When a pair made of a substitutional Sr impurity at the Hf site and a substitutional W impurity at the Hf site in monoclinic hafnium dioxide [No. 14] (q = 0) is calculated with r²SCAN, the Bader charge of O (one atom 3.2 Å from the defect's centre) is -1.35 e, the Bader charge of O (one atom 3.3 Å from the defect's centre) is -1.28 e, the Bader charge of O (one atom 3.6 Å from the defect's centre) is -1.34 e, the Bader charge of O (one atom 3.7 Å from the defect's centre) is -1.29 e, the Bader charge of O (one atom 4.0 Å from the defect's centre) is -1.35 e and the Bader charge of Hf (mean over 2 atoms 4.5 Å from the defect's centre) is 2.65 e.